First-principles data

Calculations on a surface Hf atom (bonded to 6 O, and to N of the adsorbate; 1.2 Å below the adsorbate-free surface's top heavy atom) beside reacted SiMe2(NMe2)2 (split into C4H12NSi (on Hf and O) and C2H6N (on Hf)) on clean monoclinic HfO2(-111) slab (coverage 0.76 per nm²) with HSE06 ΔSCF on r2SCAN+rVV10 geometries (remark: its lab check passed, but had no case like this; other products may be lower; less sure for a transition metal in a compound) yield a Hf 4f7/2 relative binding energy (substrate line set to zero) of -0.54 eV.